Simulation summary

Cs3ZnCl5 in I4/mcm, holes
functional: HSE06+SOC
remark: The holes are so heavy that they may hop rather than move in bands, which the calculation assumes
thermopower at 900 K for a doping level of 1e+18 cm⁻³: 818 μV K⁻¹
thermopower at 900 K for a doping level of 1e+19 cm⁻³: 619 μV K⁻¹
thermopower at 900 K for a doping level of 1e+20 cm⁻³: 420 μV K⁻¹
thermopower at 900 K for a doping level of 1e+21 cm⁻³: 219 μV K⁻¹

SrSn2O3 in Pcca, conduction electrons
functional: r2SCAN+SOC
thermopower at 900 K for a doping level of 1e+18 cm⁻³: -698 μV K⁻¹
thermopower at 900 K for a doping level of 1e+19 cm⁻³: -499 μV K⁻¹
thermopower at 900 K for a doping level of 1e+20 cm⁻³: -302 μV K⁻¹
thermopower at 900 K for a doping level of 1e+21 cm⁻³: -114 μV K⁻¹

Ca3BN3 in P4/mmm, holes
functional: HSE06+SOC
thermopower at 900 K for a doping level of 1e+18 cm⁻³: 694 μV K⁻¹
thermopower at 900 K for a doping level of 1e+19 cm⁻³: 498 μV K⁻¹
thermopower at 900 K for a doping level of 1e+20 cm⁻³: 300 μV K⁻¹
thermopower at 900 K for a doping level of 1e+21 cm⁻³: 108 μV K⁻¹

ordered CdTe0.75Se0.25 in Pmm2, conduction electrons
functional: HSE06+SOC
thermopower at 900 K for a doping level of 1e+18 cm⁻³: -352 μV K⁻¹
thermopower at 900 K for a doping level of 1e+19 cm⁻³: -172 μV K⁻¹

huntite-type TmAl3(BO3)4, conduction electrons
functional: r2SCAN+SOC
thermopower at 900 K for a doping level of 1e+18 cm⁻³: -781 μV K⁻¹
thermopower at 900 K for a doping level of 1e+19 cm⁻³: -583 μV K⁻¹
thermopower at 900 K for a doping level of 1e+20 cm⁻³: -384 μV K⁻¹
thermopower at 900 K for a doping level of 1e+21 cm⁻³: -182 μV K⁻¹

Mg2HgTe3 in Cc, electrons
functional: HSE06+SOC
thermopower at 900 K for a doping level of 1e+18 cm⁻³: -417 μV K⁻¹
thermopower at 900 K for a doping level of 1e+19 cm⁻³: -230 μV K⁻¹
thermopower at 900 K for a doping level of 1e+20 cm⁻³: -110 μV K⁻¹

Li2BaMg2Ge2 in R-3m, holes
functional: HSE06+SOC
thermopower at 900 K for a doping level of 1e+18 cm⁻³: -45 μV K⁻¹
thermopower at 900 K for a doping level of 1e+19 cm⁻³: -39 μV K⁻¹
thermopower at 900 K for a doping level of 1e+20 cm⁻³: 21 μV K⁻¹
thermopower at 900 K for a doping level of 1e+21 cm⁻³: 74 μV K⁻¹

Ag2ZnSiTe4 in I-42m, holes
functional: r2SCAN+SOC
remark: The undoped crystal's own electrons and holes change the coefficient by 10 μV/K or more up to 10¹⁸ per cm³ at 600 K and up to 10¹⁹ at 900 K, and the second set's often at heavier doping and lower temperature too. Those values, of which some even have their sign reversed, hang on the gap, and on giving electrons and holes the same relaxation time. r2SCAN usually makes a gap too narrow. HSE06 gives these bands a gap of 0.75 eV
thermopower at 900 K for a doping level of 1e+18 cm⁻³: -102 μV K⁻¹
thermopower at 900 K for a doping level of 1e+19 cm⁻³: 228 μV K⁻¹
thermopower at 900 K for a doping level of 1e+20 cm⁻³: 259 μV K⁻¹
thermopower at 900 K for a doping level of 1e+21 cm⁻³: 122 μV K⁻¹

cubic ZrV2O7 in Pa-3, holes
functional: HSE06+SOC
remark: The holes are so heavy that they may hop rather than move in bands, which the calculation assumes
thermopower at 900 K for a doping level of 1e+18 cm⁻³: 834 μV K⁻¹
thermopower at 900 K for a doping level of 1e+19 cm⁻³: 636 μV K⁻¹
thermopower at 900 K for a doping level of 1e+20 cm⁻³: 438 μV K⁻¹
thermopower at 900 K for a doping level of 1e+21 cm⁻³: 238 μV K⁻¹

C16H14K2N6O5 in C2, conduction electrons
functional: HSE06+SOC
thermopower at 900 K for a doping level of 1e+18 cm⁻³: -697 μV K⁻¹
thermopower at 900 K for a doping level of 1e+19 cm⁻³: -498 μV K⁻¹
thermopower at 900 K for a doping level of 1e+20 cm⁻³: -300 μV K⁻¹
thermopower at 900 K for a doping level of 1e+21 cm⁻³: -99 μV K⁻¹

perovskite YGaO3 in Pnma, holes
functional: HSE06+SOC
thermopower at 900 K for a doping level of 1e+20 cm⁻³: 503 μV K⁻¹
thermopower at 900 K for a doping level of 1e+21 cm⁻³: 307 μV K⁻¹

AgTiO(AsO4) in C2/c, electrons
functional: r2SCAN+SOC
thermopower at 900 K for a doping level of 1e+18 cm⁻³: -761 μV K⁻¹
thermopower at 900 K for a doping level of 1e+19 cm⁻³: -563 μV K⁻¹
thermopower at 900 K for a doping level of 1e+20 cm⁻³: -367 μV K⁻¹
thermopower at 900 K for a doping level of 1e+21 cm⁻³: -185 μV K⁻¹

Na4TiO4 in P-1, holes
functional: r2SCAN+SOC
remark: The holes are so heavy that they may hop rather than move in bands, which the calculation assumes
thermopower at 900 K for a doping level of 1e+18 cm⁻³: 922 μV K⁻¹
thermopower at 900 K for a doping level of 1e+19 cm⁻³: 724 μV K⁻¹
thermopower at 900 K for a doping level of 1e+20 cm⁻³: 526 μV K⁻¹
thermopower at 900 K for a doping level of 1e+21 cm⁻³: 328 μV K⁻¹

RbK2PdF5 in P4/mbm, electrons
functional: r2SCAN+SOC
remark: The electrons are so heavy that they may hop rather than move in bands, which the calculation assumes
thermopower at 900 K for a doping level of 1e+18 cm⁻³: -813 μV K⁻¹
thermopower at 900 K for a doping level of 1e+19 cm⁻³: -615 μV K⁻¹
thermopower at 900 K for a doping level of 1e+20 cm⁻³: -416 μV K⁻¹
thermopower at 900 K for a doping level of 1e+21 cm⁻³: -211 μV K⁻¹

Ta2O5 in Pmma, holes
functional: r2SCAN+SOC
thermopower at 900 K for a doping level of 1e+18 cm⁻³: 752 μV K⁻¹
thermopower at 900 K for a doping level of 1e+19 cm⁻³: 554 μV K⁻¹
thermopower at 900 K for a doping level of 1e+20 cm⁻³: 358 μV K⁻¹
thermopower at 900 K for a doping level of 1e+21 cm⁻³: 178 μV K⁻¹

BiScV2O8 in P-3m1, conduction electrons
functional: r2SCAN+SOC
thermopower at 900 K for a doping level of 1e+18 cm⁻³: -731 μV K⁻¹
thermopower at 900 K for a doping level of 1e+19 cm⁻³: -532 μV K⁻¹
thermopower at 900 K for a doping level of 1e+20 cm⁻³: -334 μV K⁻¹
thermopower at 900 K for a doping level of 1e+21 cm⁻³: -137 μV K⁻¹